{"formula": "monoclinic SrMoO3", "sg": "#12", "xc": "hybrid DFT (HSE06)", "computed E_gap [eV]": 1.05}
{"formula": "monoclinic FeRh2Se4", "sg": "#12", "xc": "GW (G₀W₀@HSE06)", "computed E_gap [eV]": 0.82}
{"formula": "orthorhombic CsKPbO3", "sg": "#63", "xc": "hybrid DFT (HSE06)", "computed E_gap [eV]": 2.71}
{"formula": "orthorhombic ZnSeO4", "sg": "#63", "xc": "hybrid DFT (HSE06)", "computed E_gap [eV]": 4.24}